Simulation summary

formula  symmetry  case  theory  remark  result
MnFe3Co(1 1 0) surface  Imm2  slab thickness = 7.9 Å  GGA-PBEsol  doubtful  DOS near E_F (about ±0.2 eV) 1.368 states/eV per atom; spin polarization P close to the Fermi level -3.22 %; maximum spin magnetic moment on a single atom 2.079 μ_B
MgRh3In2(10-10) surface  P-3m1  slab thickness = 7.7 Å  HSE03  -  DOS near E_F (about ±0.2 eV) 0.301 states/eV per atom